Calculated properties

* C3H4BrN3O3Pb (space group Pna21): r²SCAN+rVV10 shifted to the HSE06 gap refractive index at long wavelengths 1.86, electronic permittivity 3.47, refractive index at 589 nm 1.91, birefringence at long wavelengths 0.081, birefringence at 589 nm 0.091, Abbe number 28
* BiIMgSe2 (space group C2/m): r²SCAN+rVV10 shifted to the HSE06 gap refractive index at long wavelengths 2.89, electronic permittivity 8.35, refractive index at 589 nm 3.28, birefringence at long wavelengths 0.253, birefringence at 589 nm 0.408, onset of direct absorption at 1 per μm 2.41 eV
* Ba5Sb4 (space group Cmce): r²SCAN+rVV10 shifted to the HSE06 gap refractive index at long wavelengths 3.09, electronic permittivity 9.57, refractive index at 589 nm 4.27, birefringence at long wavelengths 0.039, birefringence at 589 nm 0.550, onset of direct absorption at 1 per μm 1.20 eV
* Ca2NbO6Sc (space group C2/m): r²SCAN shifted to the HSE06 gap refractive index at long wavelengths 2.06, electronic permittivity 4.24, refractive index at 589 nm 2.11, birefringence at long wavelengths 0.021, birefringence at 589 nm 0.023, Abbe number 29